{"formula": "MgCaTe2", "sg": "P4/mmm, tetragonal", "xc": "PET-OMAD-S+D3(BJ) (machine-learned potential)", "B_0 [GPa]": 44}
{"formula": "Al3RhGa2", "sg": "Immm, orthorhombic", "xc": "MACE-MPA-0 (machine-learned potential)", "E_form [eV per atom]": -0.28}
{"formula": "SnSiO4", "sg": "Cmmm", "case": "at 15 GPa", "xc": "G0W0+BSE", "refractive index at 589 nm including excitonic effects": 1.837}
{"formula": "TiVSi2", "sg": "Pmc21", "xc": "DFT-PBEsol", "Debye temperature Θ_D from the average sound velocity [K]": 645.7}
{"formula": "CaAg2Se2", "sg": "P-3m1", "case": "on the lattice of SrAg2Se2", "xc": "hybrid DFT (HSE06)", "computed energy band gap [eV]": 1.40}
{"formula": "BaPtGa", "sg": "P4/nmm", "xc": "HISS", "computed energy band gap [eV]": 0.00}
{"formula": "Lu3SeP2", "sg": "Immm, orthorhombic", "xc": "WC", "E_form [eV per atom]": -1.75}
{"formula": "Cd3HgZn2Te6", "sg": "P3m1, trigonal", "xc": "Stillinger-Weber (force field)", "frequency of the lowest Γ-point optical mode (negative values denote imaginary frequencies) [cm-1]": 21.80}
{"formula": "RbGaBr2Cl", "sg": "P-1, triclinic", "xc": "DFT-PBEsol", "mean electronic dielectric constant ε_∞": 2.978, "isotropically averaged refractive index n(λ → ∞)": 1.726}
{"formula": "Zn4SSe2Te", "sg": "R3m, rhombohedral", "xc": "DFT-PBEsol", "density of states within about 0.2 eV of the Fermi energy [states/eV per atom]": 0.194}
{"formula": "SiSSe", "sg": "Ima2, orthorhombic", "case": "under 8 GPa", "xc": "GW (G0W0@HSE06)", "computed energy band gap [eV]": 3.17}
{"formula": "TiAl2", "sg": "P6_3/mmc, hexagonal", "case": "lattice fixed to that of ScAl2", "xc": "DFT (r2SCAN)", "remark": "doubtful", "resistivity ρ at 300 K [μΩ-cm]": 49.3}